Simulation summary

| Crystal | System | Theory | Remark | Result |
|---|---|---|---|---|
| vacuum-separated ZrO2 (111) slab containing 5 cation planes and constructed from the non-centrosymmetric orthorhombic structure (space group Pca2_1) | c is the polar axis, 3 O exchanged for 2 N, 1× per 46 Å² on each surface | one-shot HSE06 on r2SCAN+rVV10 orbitals and geometries | not checked against measurements; it may have no barrier to the lower form; only metastable; the k-mesh can miss a band edge | electron affinity of the P+ face measured from the bulk EC 2.34 eV; E_vac − E_CBM(bulk) at the negative polar face 2.17 eV |
| a free-standing (-111) film of 2 cation layers cut from monoclinic (P21/c) Hf0.5Zr0.5O2 | Hf and Zr in alternate planes, with 4 × (O replaced by 2 F) on each face per 44 Å² cell | HSE06 on r2SCAN+rVV10 geometries | not checked against measurements; it may have no barrier to the lower form; only metastable; the k-mesh can miss a band edge | depth of the bulk conduction band minimum below the higher of the two surface vacuum levels 5.77 eV; EA (bulk band edge, lower-vacuum-level surface) 5.19 eV |